Calculated properties

r2SCAN meta-GGA predicts that Hf2CN (P2/m) has a near-Fermi-level density of states (DOS, window half-width ≈ 0.4 eV) of 0.216 states/eV per atom. r2SCAN meta-GGA predicts that the (110) surface of Hf2PtCu (P4/mmm) (7.0 Å film) has a γ_surf of 1.76 J/m2. PBE+D3(BJ) gives NbMoW2Te8 (Pm) a near-Fermi-level density of states (DOS, window half-width ≈ 0.4 eV) of 0.325 states/eV per atom and a ΔE_mix vs. Pm NbW3Te8 and Pm NbMo3Te8 of 0.503 meV/atom. DFT-LDA predicts that a (010)-oriented surface of AuCuSn2 (Pnnm) (14.4 Å film) has a γ_surf of 0.86 J/m2. DFT (PBE) gives the (11-20) surface of AgSnTeSe (R3m) (6.3 Å film) a near-Fermi-level density of states (DOS, window half-width ≈ 0.2 eV) of 0.317 states/eV per atom. rSCAN predicts that a (001)-oriented surface of silicon-I (21.7 Å film, hydrogen-capped) has an electron affinity (EA) of 4.00 eV. DFT (PBEsol) predicts that ordered Al0.5Ga1.5O3 (R3) has a ΔEf of -2.22 eV per atom. vdW-DF-C09 gives a (100)-oriented surface of TiWO5 (Pmn2_1) (9.5 Å film) an ionization potential (IP) of 6.42 eV. DFT (PBE) predicts that the (110) surface of rock-salt AgCl (Fm-3m) (15.4 Å film) has an ionization potential (IP) of 5.49 eV. As measured, AgCl (Fm-3m) has an ionisation energy of 6 eV (photoemission threshold). PET-MAD-S 1.6 (machine-learned potential) predicts that PtSeTe (P3m1) (remark: doubtful: it includes the strain energy of another functional's geometry) has a ΔEf of -0.43 eV per atom. DFT-LDA predicts that a 2D form of Bi3SbTe6 (Cm) (1 layer) has a calculated electronic band gap of 0.90 eV. RPBE gives Vac_Sr^{×} in SrTiGeO5 (P2_1/c) (32-atom cell) a highest spin moment of any atom of 0.602 μ_B. PBE+D3(BJ) gives HfSSe (Cm) a ΔEf of -1.51 eV per atom. MACE-MPA-0 (machine-learned potential) predicts that In_Si (site 1 of 2) in ordered Hf0.5Zr0.5SiO4 (I-4) (1 in 4) has a substitution energy of 5.73 eV. PET-OMat-S (machine-learned potential) gives the (0001) surface of Fe3Ni2 (R-3m) (4.0 Å film) a γ_surf of 2.31 J/m2. DFT (PBEsol) predicts that CoWMo2Si8 (Immm) has a calculated electronic band gap of 0.00 eV. DFT (PBEsol) predicts that Vac_As^{×} in a sheet of boron arsenide (32-atom cell) has an ionization potential (IP) of 5.07 eV. r2SCAN meta-GGA gives Sr3HfTa2O9 (Cmmm) a mean atomic volume of 13.4 A^3/atom. DFT (PBEsol) predicts that Vac_O^{×} (site 2 of 2) in AlGaO3 (R32) (40-atom cell, from the pure elements) has a formation enthalpy of 5.06 eV. DFT-LDA predicts that zinc blende gallium antimonide has an a-axis lattice constant of 6.058 angstrom, a calculated density of 5.721 g/cc, a mean nearest-neighbor separation of 2.623 angstrom and an average distance between Sb and its 4 nearest neighbours of 2.623 angstrom. In the lab, it shows a = 6.105 Å (zincblende) and a density of 5.6 g/cm³ (solid at its melting point). DFT (PBEsol) predicts that Al_Si (site 1 of 10) in SnGeSi10 (Cm) (1 in 30) has a calculated highest occupied to lowest unoccupied eigenvalue gap of 0.000 eV. DFT (PBEsol) gives the (010) surface of HfTiSi2 (P21/m) (3.7 Å film) (remark: doubtful: it includes the strain energy of another functional's geometry) a γ_surf of 2.22 J/m2. DFT (PBE) predicts that Vac_In^{×} (site 2 of 2) in YSc5In2N8 (R3m) (48-atom cell, from the pure elements) (remark: doubtful) has a formation enthalpy of 4.51 eV. PBE+D3(BJ) predicts that a (100)-oriented surface of ordered AlP0.8As0.2 (Imm2) (5.8 Å film) (remark: doubtful: it includes the strain energy of another functional's geometry) has a γ_surf of 1.17 J/m2.